Calculated properties

Within r2SCAN+rVV10 shifted to the HSE06 gap, AgICl2 (space group C2/m, monoclinic) is found to have a refractive index at 589 nm (along b) of 1.98, a refractive index at 589 nm (at 28° from a) of 2.05 and a refractive index at 589 nm (at 30° from c) of 3.39. Within r2SCAN+U+rVV10 shifted to the HSE06 gap, CsGeVCl6 (space group P312, trigonal) is found to have a refractive index at 589 nm (across c) of 1.76 and a refractive index at 589 nm (along c) of 1.81. AmBaCl6 (space group R-3, rhombohedral) was studied in r2SCAN+rVV10 shifted to the HSE06 gap, where its refractive index at 589 nm (across c) equals 2.04 and its refractive index at 589 nm (along c) equals 2.10. Ag3SbBr2F6 (space group C2/m, monoclinic) was studied in r2SCAN shifted to the HSE06 gap, where its refractive index at 589 nm (at 42° from a) equals 1.76, its refractive index at 589 nm (along b) equals 1.81 and its refractive index at 589 nm (at 44° from c) equals 1.86. AgLaBr4 (space group C2/m, monoclinic) was studied in r2SCAN+rVV10 shifted to the HSE06 gap, where its refractive index at 589 nm (along a) equals 1.97, its refractive index at 589 nm (along b) equals 2.04 and its refractive index at 589 nm (perpendicular to the ab plane) equals 2.05. Ga4TeSe3 (space group P63mc, hexagonal) was studied in r2SCAN+rVV10 shifted to the HSE06 gap, where its refractive index at 589 nm (across c) equals 3.04 and its refractive index at 589 nm (along c) equals 2.95. Within r2SCAN+rVV10 shifted to the HSE06 gap, AgCl2F2 (space group P4/mbm, tetragonal) is found to have a refractive index at 589 nm (across c) of 3.42 and a refractive index at 589 nm (along c) of 1.60. Within r2SCAN shifted to the HSE06 gap, BeFr2H4 (space group Pnma, orthorhombic) is found to have a refractive index at 589 nm (along a) of 1.79, a refractive index at 589 nm (along b) of 1.79 and a refractive index at 589 nm (along c) of 1.80. Within r2SCAN+rVV10 shifted to the HSE06 gap, NaCa2YCl8 (space group P2/m) is found to have a refractive index at 589 nm (at 41° from c) of 1.69, a refractive index at 589 nm (at 41° from a) of 1.70 and a refractive index at 589 nm (along b) of 1.72. ZnBaSe2 (space group P42/m, tetragonal) was studied in r2SCAN+rVV10 shifted to the HSE06 gap, where its refractive index at 589 nm (across c) equals 2.24 and its refractive index at 589 nm (along c) equals 2.26. AlBiSeCl4 (space group I-4, tetragonal) was studied in r2SCAN+rVV10 shifted to the HSE06 gap, where its refractive index at 589 nm (across c) equals 2.20 and its refractive index at 589 nm (along c) equals 2.22. BaMn2O8 (space group Fddd, orthorhombic) was studied in r2SCAN shifted to the HSE06 gap, where its refractive index at 589 nm (along a) equals 2.99, its refractive index at 589 nm (along b) equals 2.20 and its refractive index at 589 nm (along c) equals 2.25.